{"formula": "CdMg6Pt8Zn", "sg": "No. 65", "xc": "r2SCAN", "calculated band gap [eV]": 0.0}
{"formula": "AsIn6P3Sb2", "sg": "No. 156", "xc": "M06-SX", "calculated band gap [eV]": 0.0}
{"formula": "Al4Ga4Se7Te", "sg": "No. 156", "case": "-0.75% biaxial strain in the (0001) plane", "xc": "TASK", "calculated band gap [eV]": 1.4}
{"formula": "CS14", "sg": "R-3m", "xc": "rVV10", "calculated band gap [eV]": 2.0}
{"formula": "F7K3Mg2", "sg": "No. 139", "case": "-2% biaxial strain in the (001) plane", "xc": "LAK", "calculated band gap [eV]": 7.6}
{"formula": "HgMg2Te4Zn", "sg": "No. 156", "xc": "M08-SO", "calculated band gap [eV]": 2.8}
{"formula": "AcLi3Sb2", "sg": "No. 164", "xc": "MS0", "calculated band gap [eV]": 0.4}
{"formula": "β-Ge2Mo", "sg": "No. 139", "case": "+3% uniaxial strain along [100], other dimensions held", "xc": "PBEsol", "calculated band gap [eV]": 0.0, "experiment": "unstrained Ge2Mo (phase not stated): band gap = 0 eV (metallic, no gap)"}